* B2 CuSc in Pm-3m: RPBE near-Fermi-level density of states (DOS, window half-width ≈ 0.2 eV) 0.723 states/eV per atom, mean magnitude of the group velocity on the Fermi surface 4.651 10⁵ m/s
* Cr3Si-type Nb3Sb, (001) biaxial strain, ε = -0.8%: DFT-PBEsol (remark: doubtful) near-Fermi-level density of states (DOS, window half-width ≈ 0.2 eV) 0.476 states/eV per atom
* Hg2PCl in P3m1: DFT-PBE near-Fermi-level density of states (DOS, window half-width ≈ 0.2 eV) 0.161 states/eV per atom
* Mg4VN4 (magnesium vanadium nitride) in P-43m, (001) biaxial strain, ε = +2.4%: r2SCAN+rVV10 near-Fermi-level density of states (DOS, window half-width ≈ 0.2 eV) 0.300 states/eV per atom, near-EF spin polarization 100 %, maximum site-projected spin moment 1.133 μB